Computed values

At the RPBE on r²SCAN geometries level, an Y atom dissolved interstitially in amorphous Ta<sub>4</sub>N<sub>5</sub> (optimized from starting points in the largest free-volume pockets, avg. over sites) (remark: not checked against measurements; a learned potential made the glass; the glass settled further at some sites) shows an insertion energy relative to bulk Y of -1.54 eV.
At the ωB97M-V/C-PCM//B3LYP-D4 with no outer waters level, the aqueous equilibrium [Ga(H2O)6]³⁺ + C2H3N3 ⇌ [Ga(C2H3N3)(H2O)5]³⁺ + H2O (ligand, in any protonation state: 1,2,3-triazole) (remark: the same calculation in ωB97M-V/SMD missed its lab check) shows a base-10 logarithm of the binding constant K at 25 °C of 3.7.
At the rev-vdW-DF2 level, the band of the umbrella of CH3 bonded to C (one mode per cell) at the reacting site after the step EtSH → SEt* + H* (EtSH dissociates at a bond to H) on bare Cu(111) (0.9 nm² cell) (remark: not checked against measurements; the product may have lower forms) shows an IR intensity per cell with the field normal to the surface of 0.1 km/mol.
At the ωB97X-D3(BJ) level, gaseous CrCl2⁻ (sextet, anion of: chromium dichloride) shows a distance between the central Cr atom and a coordinating Cl atom of 2.325 Å and an angle Cl-Cr-Cl of 180 degrees.
According to r²SCAN, Sn migration by the vacancy mechanism in WSi2 (I4/mmm) (on Si's site, paired with a vacancy of Si) (remark: not checked against measurements; may not be converged with the cell's size) has a solute–vacancy binding enthalpy at 0 K (positive when the pair is bound) of 0.54 eV.
According to RPBE ΔSCF on r²SCAN+rVV10 geometries, an O atom (in ClMoO2; bonded to Mo, and to 3 Mo of the surface; one of 2 alike) of reacted MoO2Cl2 (split into ClMo (on Mo), 2 × O (on Mo) and Cl (on Mo)) on clean Mo(110) surface (surface concentration Γ = 0.89 nm⁻²) (remark: not checked against measurements; other products may be lower) has an O 1s CLS vs. Mo-bonded O in gas-phase MoO<sub>2</sub>Cl<sub>2</sub> (WF of the adsorbate-free surface added) of -3.22 eV.
At the GGA-PBEsol level, the band of the Si-Si stretch of SiH3 bonded to Si (mixed with the motion of the slab's own bonds; one mode per cell) at the reacting site after the step SiH4(g) → SiH3* + H* (at two bonded surface atoms (bare Si and bare Si)) on otherwise H-covered Si(110) (1.3 nm² cell) (remark: the product may have lower forms; less sure, as it couples to atoms that were held) shows a vibrational frequency in the harmonic approximation of 443 cm⁻¹.
According to RPBE on rescaled rev-vdW-DF2 geometries, substitutional Sc at the Ni site 2.1 Å below the Al/Ni-terminated NiAl(110) surface (remark: the same calculation in rev-vdW-DF2 missed its lab check on pure metals) has a substitution energy ΔE<sub>sub</sub> (Sc source: solid Sc, Ni sink: bulk ferromagnetic Ni) of 1.49 eV and a segregation energy relative to the equivalent site 4.2 Å below the surface (negative if this site is favored) of -0.37 eV.
At the rev-vdW-DF2 level, antiparallel bilayer PtS<sub>2</sub> with AbC AcB stacking (out-of-plane pressure of 4 GPa, stacking labeled bottom to top, anions in uppercase) (remark: not checked against measurements) shows an electrostatic potential of the top vacuum region relative to the bottom one of 156.6 mV, an interlayer shear mode frequency in the rigid-layer approximation of 29.7 cm⁻¹, a rigid-layer LBM frequency of 50.2 cm⁻¹ and a V<sub>top</sub> − V<sub>bottom</sub> (mean electrostatic potential at each layer's atoms) of 143.2 mV.
According to HSE06//r²SCAN+rVV10, hydroxylated bixbyite In<sub>2</sub>O<sub>3</sub>(111), with 3.4 bridging OH per nm², after replacing 0.6 OH per nm² by Cl (1.78 nm^2 surface supercell) has a ΔE<sub>vac</sub> vs. the unmodified surface (referenced to the potential deep in the slab) of 0.37 eV.
According to r²SCAN, substitutional copper on an tungsten site in a-W<sub>36</sub>Si<sub>14</sub>N<sub>50</sub> (averaged over sites) (remark: not checked against measurements; a learned potential made the glass; the glass settled further at some sites; only 2 sites gave a value; sites were chosen for an easy hop of the host's atom) has a jump barrier into an adjacent tungsten vacancy of 0.34 eV.
At the optB88-vdW on rev-vdW-DF2 geometries level, an ordered monolayer of the phosphonic acid C8H19O3P (R-PO(OH)2 → RPO3H* + ½ H2, R = octyl) on bare Au(111) surface (remark: this kind of calculation missed its lab check; without the herringbone reconstruction) shows an optimal packing density among 3.43, 3.92 and 4.58 (lowest energy per molecule) of 4.58 molecules/nm².
According to ωB97M-V//ωB97X-D3(BJ), gaseous BCl3(thf) (name: trichloro(tetrahydrofuran)boron) has a Cl 3p character of the orbital vacated on vertical ionization of 100 % and a r<sub>rms</sub> (ionized orbital, vertical ionization) of 2.1 Å.
According to r²SCAN, Al substituting for Sc at the coincidence interface of Al3Sc(111) with N-terminated WC-type TaN(0001) (one antisite atom per 0.87 nm², matched at 1:4 surface cells, rotated by 0°, TaN strained by -1.6% and -1.6%) (remark: this method missed its lab check; an idealized interface, with no sites tried inside the TaN; the conductor would break within itself first; the fracture surfaces are metastable) has a Rice–Wang change in the work of separation per antisite atom on the TaN fracture surface (negative if embrittling) of -1.35 eV and a work-of-separation change per unit area with the antisite atom on the TaN fracture surface of -0.25 J m⁻².
According to HSE, In_W point defect in suspended monolayer 2H-WSe<sub>2</sub> (remark: not checked against measurements) has a formation energy when neutral (from solid In and bcc W) of 4.28 eV.
According to vdW-DF2, trifluoroacetylacetone (enol) adsorbed on bare Co(0001) (undissociated, 1.19 molecules/nm²) has a shortest bond from adsorbate C to surface Co of 2.05 Å.